Simulation summary

1. Ca$_5$GaBr$_5$ (No. 12): r2SCAN+rVV10 effective mass of electrons 0.49 mₑ
2. Sc$_4$TiN$_5$ (No. 139): r2SCAN bare conduction-electron plasma energy E$_p$ 3.55 eV, minimum principal-axis bare plasma energy ħω_p,min 2.38 eV, lowest plasmon energy 1.30 eV, above-plasmon transparency window width 0.33 eV, solar absorptance of an opaque sample 64 %, luminous transmittance of a 10 nm thick film 63 %
3. Y8Sb3AsTe4 (R-3m): r2SCAN+rVV10 imaginary part of the interband dielectric function at 3 eV 7.3, imaginary part of the interband dielectric function at 5 eV 10
4. Ca$_2$NiIr$_4$Ge$_3$ (No. 115): r2SCAN calculated band gap in the presence of spin-orbit coupling 0.00 eV
5. Zr$_2$FeNi$_3$ (No. 166): r2SCAN ΔH$_f$ -0.30 eV/atom
6. Fe$_2$ScOsO$_8$ (No. 65): r2SCAN+U effective mass of electrons 1.30 mₑ
7. C$_{18}$H$_8$BrClF$_2$O$_3$ (No. 2): r2SCAN+SOC SOC-induced valence-band spin splitting 0.00 meV, linear-in-k valence-band spin-splitting parameter 0.00 eV Å, conduction-band spin splitting 0.00 meV, spin-splitting strength α in the conduction band 0.00 eV Å
8. C$_{15}$H$_{13}$ClN$_2$O$_3$ (No. 2): r2SCAN+rVV10 atomic volume 9.6 Å³/atom
9. La$_6$FeGe$_2$ (No. 189): r2SCAN (remark: metallic, and in good metals electrons carry most of the heat) K/G 1.75, longitudinal speed of sound 3.57 km/s, transverse sound velocity 2.03 km/s, average acoustic velocity 2.26 km/s, Debye temperature θ$_D$ 219 K, minimum lattice thermal conductivity κ$_{min}$ 0.45 W m⁻¹ K⁻¹
10. Ba$_3$Y$_3$ScSe$_8$ (No. 166): r2SCAN+rVV10 C$_{abs}$/V of a small sphere in water (400–700 nm) 1.9 μm²/μm³, C$_{abs}$/V of a small sphere in water (700–1350 nm) 19 μm²/μm³
11. Zr2Co (C2/m): r2SCAN reflectivity (450 nm) 55 %, reflectivity (550 nm) 58 %, reflectivity (633 nm) 59 %, reflectivity (650 nm) 59 %
12. Ca$_3$Au$_4$In$_7$ (No. 12): r2SCAN product of resistivity and electron mean free path along the least favourable axis 27.3 ×10⁻¹⁶ Ω m²